tantalum diantimonide (I4/mcm)
functional: r²SCAN
nearest neighbours (Sb–Sb): 2.89 Å
nearest neighbours (Ta–Ta): 2.92 Å

Rb₃Tl₄Cl₈ (C2/m)
functional: HSE06
sizes of the largest moments within atomic spheres (Tl): 0.30 μB

BaMn₂Sn₂ (I4/mmm)
functional: r²SCAN
states at Fermi level with spin-orbit coupling: 0.14 per eV per atom

K₂CuBr₂Cl (Cmcm)
functional: r2SCAN+rVV10
mean electron effective mass: 0.45 electron masses

Ir3Te2Se6 (R-3), 193Ir Mössbauer spectrum
functional: r²SCAN
isomer shift against Ir metal (Ir): -0.85 mm/s

Mg2Ni5ZnB2 (P4/mbm)
functional: r²SCAN
absorption of a small sphere in water (400 to 700 nm): 24 μm²/μm³
absorption of a small sphere in water (700 to 1350 nm): 5.2 μm²/μm³

Sr2GdPaO6 (Fm-3m)
functional: r²SCAN
formation energy: -3.42 eV per atom

ordered Ba₀.₈₇₅Sr₀.₁₂₅TiO₃ (I4mm)
functional: r2SCAN shifted to the HSE06 gap
refractive index at 589 nm (across c): 2.33
refractive index at 589 nm (along c): 2.26